DFT results

BiYLa [P4/nmm] by SevenNet-l3i5 (machine-learned potential) -> bulk modulus B 52 GPa
AgNCO [P2₁/m] by SevenNet-l3i5+D3(BJ) (machine-learned potential) -> bulk modulus B 19 GPa
LaMn6Sn4Ge2 [P6/mmm] by DFT (PBEsol) -> bulk modulus B 130 GPa
In₂Ag₂SeTe₃ [C2] by r2SCAN meta-GGA -> bulk modulus B 43 GPa
Cu₂LaSrSb₂ [P-3m1] by DFT (PBEsol) -> bulk modulus B 65 GPa
In₂Ce₃LaGe₄ [Amm2] by DFT (PBEsol) -> bulk modulus B 70 GPa
Co3Zn2Ge2 [R-3m] by DFT (PBEsol) -> bulk modulus B 165 GPa
CuSiP₂ [I-42d] by PET-OMAD-S (machine-learned potential) -> bulk modulus B 101 GPa